| crystal | theory | mean number of nuclear memory spins per centre |
|---|---|---|
| NV⁻ center in 3C-SiC with 2.4% ¹³C and 1.05% ²⁹Si under (+1, +1, 0)% strain | r2SCAN hyperfine tensors | 0.478 |